Computed values

[r2SCAN+rVV10 shifted to the HSE06 gap] Y3SBr7 [P3m1, #156]: n(E ⊥ c) at 589 nm = 2.01, refractive index along the c axis at 589 nm = 1.94
[r2SCAN+rVV10] C8H12Cl4N4S2Zn [P-1, #2]: electron effective mass at 19° from [1−10] = 1.3 mₑ, electron effective mass at 30° from [11−1] = 2.9 mₑ, electron effective mass at 12° from [101] = 4.9 mₑ
[r²SCAN] CaNbGe3 [P63/mmc]: ΔEf = -0.44 eV per atom
[r²SCAN] TiPd6Ag [P4/mmm]: C11 = 205 GPa, C12 = 161 GPa, C13 = 151 GPa, C33 = 216 GPa, C44 = 82.6 GPa, C66 = 95.1 GPa
[r²SCAN] Rh4Pt2Sn2B [I4/mmm, #139]: average atomic basin volume of rhodium from Bader analysis = 15.4 Å3, average atomic basin volume of platinum from Bader analysis = 17.8 Å3, average atomic basin volume of tin from Bader analysis = 14.9 Å3, average atomic basin volume of boron from Bader analysis = 5.2 Å3
[r2SCAN+rVV10] LaBr2Cl [P21/m, #11]: average Bader charge of La = 2.06 e, average Bader charge of Br = -0.67 e, average Bader charge of Cl = -0.72 e
[r²SCAN] ZrAuGa [F-43m, #216]: r²SCAN energy gap without spin-orbit interaction = 0.79 eV
[r²SCAN] Sc2ZrP2 [P4/mbm, #127]: DOS at the Fermi level = 0.60 per eV per atom
[r²SCAN] Y3Rh2Sn3 [Cmcm, #63]: Vzz at the Rh nucleus = 7.57 ×10²¹ V/m², rhodium electric field gradient (EFG) asymmetry parameter = 0.15
[r²SCAN] HfRh2Ir [P4/mmm]: free-carrier plasma frequency = 6.17 eV, rms band velocity at the Fermi level = 5.59 ×10⁵ m/s, product of electrical resistivity ρ and carrier mean free path λ = 7.69 ×10⁻¹⁶ Ω m², smallest intraband plasma frequency = 5.93 eV, maximum plasma frequency = 6.61 eV, ρ × λ (best axis) = 6.83 ×10⁻¹⁶ Ω m²
[r²SCAN] Sc5Ni3 [P63/mcm, #193]: number of interstitial electrons per formula unit = 0.28
[r2SCAN+rVV10] RbGe2SiP3 [Pmc21]: average atomic basin volume of rubidium from Bader analysis = 29.5 Å3, average atomic basin volume of germanium from Bader analysis = 22.2 Å3, average atomic basin volume of silicon from Bader analysis = 13.3 Å3, average atomic basin volume of phosphorus from Bader analysis = 30.1 Å3
[r²SCAN] Cs2UO2F4 [C2/m]: calculated VBM–CBM gap = 2.89 eV
[r²SCAN] CaPd3Si2 [P6/mmm, #191]: unscreened free-carrier plasma energy ħω_p = 5.33 eV, lowest bare plasma energy over all polarisations = 4.00 eV, first (lowest) plasmon energy = 17.29 eV, plasmonic figure of merit −ε′/ε″ at 633 nm = 0.61, solar absorptance of an opaque sample = 40 %, light transmittance τv of a 10 nm layer = 42 %
[r2SCAN+rVV10] LiHgO [C2/m, #12]: in-plane effective electron mass m*e,∥ = 0.70 mₑ, m*_DOS (electrons) = 0.53 mₑ, conduction band effective density of states Nc at room temperature = 9.7e+18 cm⁻³, energy separation between the two lowest conduction bands = 2.33 eV, hole effective mass = 1.2 mₑ, in-plane hole mass = 1.7 mₑ
[r²SCAN] Bi6CdO4(PO4)4 [P-1, #2]: ΔEf = -1.94 eV per atom
[HSE] C12H16NiS8 [P1, #1]: calculated VBM–CBM gap = 0.34 eV
[r2SCAN+rVV10] C18H10S2 [P21/c, #14]: 2p orbital population per C atom (occupied states) = 3.1, 1s orbital population per H atom (occupied states) = 0.7, normalized first moment of the occupied H 1s projected density of states about the VBM = -6.42 eV, 3p orbital population per S atom (occupied states) = 4.0, normalized first moment of the occupied S 3p projected density of states about the VBM = -4.03 eV
[r²SCAN] Pd5Cu [Cmmm, #65]: ΔEf = -0.04 eV per atom
[r2SCAN+rVV10 shifted to the HSE06 gap] Tl3Sm3HfS8 [R-3m]: n(E ⊥ c) at 589 nm = 2.74, refractive index along the c axis at 589 nm = 2.81
[HSE] Ca2GaAlO5 [Cmc21, #36]: calculated minimum direct energy gap = 5.41 eV, calculated Eg^SOC = 5.23 eV
[r²SCAN] KNaCuF6 [P312]: magnetic moment = 0.11 μB per atom
[r²SCAN] FeOs2Be3 [P63/mmc, #194]: interband contribution to ε2 at 0.5 eV = 132, interband contribution to ε2 at 0.75 eV = 94, interband contribution to ε2 at 1 eV = 61, interband contribution to ε2 at 1.25 eV = 49, interband contribution to ε2 at 1.5 eV = 37, interband contribution to ε2 at 2 eV = 24
[r²SCAN] ordered Zr0.75Ti0.25Fe2 [R3m, #160]: DOS at the Fermi level = 0.61 per eV per atom
[r²SCAN] ordered Hf0.5Ti0.5As [P-3m1, #164]: free-carrier plasma frequency = 3.48 eV, rms band velocity at the Fermi level = 3.67 ×10⁵ m/s, product of electrical resistivity ρ and carrier mean free path λ = 15.8 ×10⁻¹⁶ Ω m², smallest intraband plasma frequency = 3.01 eV, maximum plasma frequency = 4.28 eV, ρ × λ (best axis) = 11.3 ×10⁻¹⁶ Ω m²
[r²SCAN] ordered Sr0.95Ca0.05 [P4/mmm, #123]: crystal density = 2.51 g/cm^3
[r2SCAN shifted to the HSE06 gap] YCd2SbO6 [R3, #146]: direct absorption onset at α = 1 μm⁻¹ = 4.17 eV, calculated absorption onset energy minus bandgap = 0.67 eV, direct absorption onset at α = 10 μm⁻¹ = 4.70 eV, α_direct at λ = 589 nm = 0.00 per μm, ideal solar conversion efficiency of a 0.5 micron thick PV cell without phonon-assisted absorption = 0.1 %
[r²SCAN] TaRhP [Pnma, #62]: average Bader charge of Ta = 1.39 e, average Bader charge of Rh = -0.52 e, average Bader charge of P = -0.87 e
[r²SCAN] ordered Cd0.5Zn0.5S [Pmn21, #31]: C44 = 21.6 GPa, C55 = 20.4 GPa, C66 = 23.3 GPa
[r²SCAN] BiAm3O3 [C2/m, #12]: K0 = 80 GPa
[HSE] SnTeS4 [C2/m, #12]: calculated VBM–CBM gap = 1.15 eV
[r²SCAN] ScCo5 [F-43m, #216]: average atomic basin volume of scandium from Bader analysis = 9.8 Å3, average atomic basin volume of cobalt from Bader analysis = 13.1 Å3